Within PBEsol+DMFT, Y6MnAs2 (space group P-62m) is found to have a largest persistent d-electron local moment in the paramagnet of 1.606 Bohr magnetons, a largest instantaneous d-shell moment m_inst of 2.724 Bohr magnetons and a quasiparticle mass renormalization of 1.331. Within r²SCAN, Fe1 Mn1 Sn4 (space group I422) is found to have a calculated bandgap energy of 0.0 eV.